## Sc₇SiZr in Fmm2
MACE-MPA-0 (machine-learned potential) results
bulk modulus B: 65 GPa

## CaS₂Y in P6₃/mmc
DFT (PBEsol) results
bulk modulus B: 78 GPa

## Cr5Fe3 in Cmmm
MEAM (force field) results
bulk modulus B: 185 GPa

## M'-LuTaO4 in P2/c
DFT (PBEsol) results
bulk modulus B: 148 GPa

## CMo₃N₅Ta₃ in P2
DFT (PBEsol) results
bulk modulus B: 366 GPa

## Ge₂MoTi₂Zr in P4mm
r2SCAN meta-GGA results
bulk modulus B: 155 GPa

## Au₂CoPdSn₄ in C2/m
MACE-MPA-0 (machine-learned potential) results
bulk modulus B: 91 GPa

## Cs₂PdSe₂ in Pbam
DFT (PBEsol) results
bulk modulus B: 28 GPa

## PSc₃Te in P2₁/m
PET-MAD-S 1.6 (machine-learned potential) results
bulk modulus B: 79 GPa

## Br₂CdI₄InRb in C2
DFT (PBEsol) results
bulk modulus B: 12 GPa

## Fe2Rh2Pt5 in Fmmm
PET-OMat-S (machine-learned potential) results
bulk modulus B: 82 GPa

## FeNi₄Pt₄ in I4/mmm
PET-OMat-S (machine-learned potential) results
bulk modulus B: 197 GPa